compound; symmetry; system; method; remark; result
SiO₂(101) (α-cristobalite, single SiOH: 4.9 nm⁻²); -; "O atom (in C9H17N2O3Ti; bonded to O and C; accepting an H bond from O) of the adsorbed product of the step O-Ti(C5H5)(NMe2)2* + O3 → O-Ti(NMe2)2(C5H5O3)* (earlier: TiCp(NMe2)3 binds at O-H and loses NMe2 as HNMe2), surface coverage 0.61 nm⁻²"; r2SCAN ΔSCF on r2SCAN+rVV10 geometries; "not checked against measurements; the product may have lower forms"; initial-state contribution to the O 1s core-level shift relative to O bonded to O in gas-phase O₃ -0.32 eV
(0001)-oriented hexagonal La₂O₃ with a hydroxylated surface carrying 10.0 OH sites per nm²; -; "surface O atom (bonded to 5 La; 3.2 Å below the adsorbate-free surface's top heavy atom) beside the adsorbed product of the step O-H* + O-Hf(C5H5)(NMe2)2* → (O)2Hf(C5H5)(NMe2)* + HNMe2 (earlier: HfCp(NMe2)3 binds at O-H and loses NMe2 as HNMe2), surface coverage 0.83 nm⁻²"; r2SCAN ΔSCF on r2SCAN+rVV10 geometries; "its lab check passed, but had no case like this; one of several forms of this termination; the surface is metastable, as it has a lower form; the substrate's O line converged slowly; the product may have lower forms"; initial-state contribution to the O 1s core-level shift relative to the substrate peak -0.21 eV
clean monoclinic ZrO₂(1̄11) surface; -; "surface O atom (bonded to 2 Zr, and to O of the adsorbate; 0.1 Å above the adsorbate-free surface's top heavy atom) beside intact adsorbed O3, surface coverage 0.75 nm⁻²"; r2SCAN ΔSCF on r2SCAN+rVV10 geometries; its lab check passed, but had no case like this; initial-state contribution to the O 1s core-level shift relative to the substrate peak 1.82 eV
F-terminated amorphous HfO₂ (6.7 F nm⁻²); -; "O atom (bonded to H and C; donating an H bond to F) of intact adsorbed HCOOH, surface coverage 0.84 nm⁻²"; r2SCAN ΔSCF on r2SCAN+rVV10 geometries; "not checked against measurements; one small patch, and a learned potential made the glass; the surface is metastable, as it has a lower form; at best metastable, as a reacted form is lower; a bond of the surface opens"; initial-state contribution to the O 1s core-level shift relative to O bonded to H and C in gaseous HCOOH 0.86 eV
adsorbate-free (100) surface of Si₀.₅Ge₀.₅ with p(2×2)-ordered tilted dimers; -; "O atom (in C5MoO5; bonded to C; one of 5 alike) of reacted Mo(CO)6 (split into C5MoO5 (on Ge and Si) and CO (on Si)), surface coverage 0.82 nm⁻²"; r2SCAN ΔSCF on r2SCAN+rVV10 geometries; "not checked against measurements; one random arrangement of the alloy; other products may be lower"; initial-state part of the O 1s shift (relative to O bonded to C in gaseous hexacarbonylmolybdenum) -0.07 eV
Si(001) with an overlayer of Si₄O₅N₂; -; "O atom (bonded to 3 Si at 1.73 to 1.84 Å; 4.6 Å from the defect's centre; 0.7 Å into the amorphous Si4O5N2 from the interface) at an O vacancy (charge +1; spin moment 1 μB; 4.7 Å into the amorphous Si4O5N2 from the interface) in a stack"; PBEsol ΔSCF on HSE06 geometries; "atoms' shifts narrowly missed their lab check; one small model of the interface; atoms move off their sites; a bond of the stack has broken"; "initial-state contribution to the O 1s core-level shift relative to the same atom without the defect 2.28 eV; O 1s ΔBE, final-state part (with defect minus without, same atom) -0.23 eV"
ZrSiO4; I41/amd; F on O's site next to a vacancy of Zr, charge -1, atom: O with 1 O at 1.49 Å and 1 Si at 1.70 Å, 1.9 Å from the defect; r2SCAN ΔSCF; such values missed their lab check; initial-state component of the oxygen 1s XPS chemical shift, referenced to the defect-free host 1.83 eV